{"compound": "ordered ZnW0.5Mo0.5N2", "space_group": "P-6m2", "system": "(11-20) face, 4.3 Å film", "method": "DFT (PBEsol)", "γ_surf [J/m2]": 2.6}
{"compound": "lithium azide", "space_group": "R-3m", "system": "(11-20) face, 9.7 Å film", "method": "sX-LDA", "remark": "doubtful: it includes the strain energy of another functional's geometry", "γ_surf [J/m2]": 0.2}
{"compound": "GaAl6P6As", "space_group": "R3m", "system": "neutral interstitial fluorine, 42-atom cell, from the pure elements", "method": "SevenNet-l3i5 (machine-learned potential)", "energy of formation [eV]": -2.8}
{"compound": "TaRuRh2", "space_group": "Cmcm", "method": "DFT (r2SCAN)", "enthalpy of formation [eV per atom]": -0.5}
{"compound": "Hf2MnCo3", "space_group": "P63/mmc", "system": "molybdenum substitutional on hafnium, 1 in 12", "method": "DFT (PBEsol)", "remark": "not the ground state", "average DOS within approximately ±0.4 eV of the Fermi level [states/eV per atom]": 1.204, "spin polarization near EF [%]": 1.82, "total spin moment per cell [μ_B]": 2.578, "largest local magnetic moment (spin contribution) [μ_B]": 0.723}
{"compound": "Ti3AlC", "space_group": "R-3m", "system": "lead substitutional on titanium, 1 in 21", "method": "DFT (PBEsol)", "ΔE_sub [eV]": 4.8}
{"compound": "ScZrRh2", "space_group": "Fm-3m", "system": "(110) surface, 9.1 Å film", "method": "HSEsol", "average DOS within approximately ±0.2 eV of the Fermi level [states/eV per atom]": 0.386}
{"compound": "SrPtTeO6", "space_group": "P312", "system": "(11-20) surface, 5.2 Å film", "method": "DFT (PBEsol)", "electron affinity χ [eV]": 6.2}
{"compound": "NiAl2", "space_group": "Immm", "system": "(100) face, 4.7 Å film", "method": "vdW-DF-cx", "average DOS within approximately ±0.2 eV of the Fermi level [states/eV per atom]": 0.376}
{"compound": "Bi3InS6", "space_group": "Cm", "system": "antimony substitutional on bismuth (site 3 of 3), 1 in 9", "method": "PET-OMat-S (machine-learned potential)", "remark": "doubtful: it includes the strain energy of another functional's geometry", "ΔE_sub [eV]": 0.2}
{"compound": "ordered Sn0.4Ge0.6S0.4Se0.6", "space_group": "Cm", "system": "(010) face, 7.9 Å film", "method": "WC", "remark": "doubtful: it includes the strain energy of another functional's geometry", "γ_surf [J/m2]": 0.3}
{"compound": "TiMo2NbSe8", "space_group": "Pmm2", "system": "neutral antisite titanium on the molybdenum sublattice (site 2 of 2), 24-atom cell, from the pure elements", "method": "DFT (r2SCAN)", "remark": "doubtful: it includes the strain energy of another functional's geometry", "energy of formation [eV]": -0.9}
{"compound": "SrNi3Ge2", "space_group": "P63/mmc", "system": "(10-10) face, 10.4 Å film", "method": "HISS", "E_vac − EF [eV]": 4.2}
{"compound": "MgSc5Ir4", "space_group": "P4/mmm", "system": "(110) face, 6.6 Å film", "method": "r2SCAN+D3(BJ)", "γ_surf [J/m2]": 2.0}
{"compound": "ordered CaBiO2I0.75Br0.25", "space_group": "Cm", "method": "DFT (PBEsol)", "hole effective mass (harmonic mean over directions) [mₑ]": 1.640, "alloy formation enthalpy from the Cmcm parent compounds CaBiO2I and CaBiO2Br [meV/atom]": 2.453}
{"compound": "TiW3", "space_group": "R-3m", "system": "rhenium substitutional on tungsten, 1 in 24", "method": "PET-MAD-S 1.6 (machine-learned potential)", "ΔE_sub [eV]": -0.4}
{"compound": "La6GeSe5", "space_group": "C2/m", "system": "(010) face, 6.4 Å film", "method": "DFT (r2SCAN)", "average DOS within approximately ±0.2 eV of the Fermi level [states/eV per atom]": 0.393}
{"compound": "ordered Ca2Zn0.75Cd0.25Si", "space_group": "Pm-3m", "method": "DFT (PBEsol)", "volume [Å^3/atom]": 23}
{"compound": "IrCu2", "space_group": "P-3m1", "method": "DFT (r2SCAN)", "enthalpy of formation [eV per atom]": 0.1}
{"compound": "CsCl-type cobalt monosilicide", "system": "indium substitutional on cobalt, 6.25% In", "method": "PBEsol+DMFT", "maximum long-time d-shell magnetic moment in the paramagnetic phase [μ_B]": 0.240, "largest instantaneous d-shell moment m_inst [μ_B]": 1.330}
{"compound": "ordered In0.875Ga0.125As", "space_group": "I-4m2", "system": "aluminum substitutional on indium (site 3 of 3), 1 in 14", "method": "SG4", "calculated ε(lowest unoccupied) − ε(highest occupied) [eV]": 0.000}
{"compound": "RbTlCdSe2", "space_group": "C2/m", "system": "chlorine substitutional on selenium (3-fold site), 1 in 12", "method": "DFT (LDA)", "remark": "doubtful: it includes the strain energy of another functional's geometry", "ΔE_sub [eV]": -0.4}
{"compound": "ordered Hf0.5Ti1.5CrIr", "space_group": "I4mm", "method": "MACE-MPA-0 (machine-learned potential)", "vt (polycrystal) [km s⁻¹]": 2.389, "θD from elastic constants [K]": 323.7}
{"compound": "Sc2Cu2Sn", "space_group": "P4/mbm", "system": "(100) face, 7.1 Å film", "method": "DFT (PBEsol)", "remark": "doubtful", "average DOS within approximately ±0.2 eV of the Fermi level [states/eV per atom]": 0.779}
{"compound": "CrMnSb2O8", "space_group": "Cmmm", "system": "(100) face, 9.6 Å film", "method": "DFT (PBEsol)", "remark": "not the ground state; doubtful: this method may have relaxed the cell to another structure than the given one", "total magnetic moment per atom [μB/atom]": 0.4}
{"compound": "Ta2MoW2CrN6", "space_group": "C2/m", "method": "DFT (r2SCAN)", "mean bond length at the Mo site for 6-fold coordination [Å]": 2.191, "mean bond length at the W site for 6-fold coordination [Å]": 2.196}
{"compound": "langasite-type Ba3Fe3Si2TaO14", "method": "AM05", "remark": "not the ground state", "calculated largest energy gap near the Fermi level [eV]": 0.796, "calculated ε(lowest unoccupied) − ε(highest occupied) [eV]": 0.796}
{"compound": "VWN2", "space_group": "P3m1", "system": "neutral tungsten vacancy defect (site 3 of 3), 48-atom cell, from the pure elements", "method": "DFT (r2SCAN)", "energy of formation [eV]": -1.4}
{"compound": "Pb5SnTe6", "space_group": "C2/m", "system": "(010) surface, 13.6 Å film", "method": "BEEF-vdW", "electron affinity χ [eV]": 4.0}
{"compound": "Ba2Au4ZnGe3", "space_group": "P-4m2", "system": "Sb substituting for Ge (4-fold site), 6.67% Sb", "method": "mBEEF", "average DOS within approximately ±0.4 eV of the Fermi level [states/eV per atom]": 0.425}
{"compound": "TaNbWVS8", "space_group": "Pmm2", "method": "r2SCAN+D3(BJ)", "volumetric mass density [g/cm3]": 5.656, "average nearest-neighbor distance [Å]": 2.410, "unit-cell parameter a [Å]": 3.263, "b [Å]": 12.20, "lattice constant c [Å]": 5.644, "mean bond length at the Ta site for 6-fold coordination [Å]": 2.442}
{"compound": "TiFe2Ir", "space_group": "F-43m", "method": "PBEsol+DMFT", "maximum long-time d-shell magnetic moment in the paramagnetic phase [μ_B]": 2.585, "largest instantaneous d-shell moment m_inst [μ_B]": 2.806}